Calculated properties

Calculations on the reaction AlMe3 → AlMe2* + Me* (dissociative adsorption) on bare wurtzite ZnO(10-10) (1.34 nm² cell) with r2SCAN+rVV10 yield a length of the new Al-O bond in the product of 1.94 Å and a length of the new C-Zn bond in the product of 1.94 Å.